DFT results

compound & case & functional & remark & shortest In(adsorbate)-Cl(surface) bond length [Å] & largest adsorption-induced change in In-C bond length [Å] \\
\hline
InMe3 adsorbed on chlorinated monoclinic HfO2(-111), with 2.3 terminal Cl and 6.9 bridging Cl per nm² & adsorbed as the whole molecule, 0.76 per square nanometre & r2SCAN+rVV10 & at best metastable, as a reacted form is lower in r2SCAN+rVV10 & 2.90 & 0.014 \\